DFT-PBEsol run on Fe2CoAg (space group Pmmm), (110) surface, 8.6 Å film (remark: doubtful: it includes the strain energy of another functional's geometry) finished: surface energy γ = 1.9 J m⁻²
DFT-r2SCAN run on CdZn2S2Se (11-20) surface (space group P3m1), film thickness 5.9 Å finished: surface energy γ = 0.4 J m⁻²